## near-interfacial V_O defect with one H atom added, a-ZrO₂ on a-Al₂O₃, 0.1 Å into the amorphous Al2O3 from interface 1
HSE06 results
remark: one site in one model; includes a wider rearrangement of the stack; not checked against measurements
binding energy relative to interstitial H 4.7 Å into amorphous Al₂O₃, bound positive, Fermi level at the amorphous ZrO₂ conduction band edge: -0.20 eV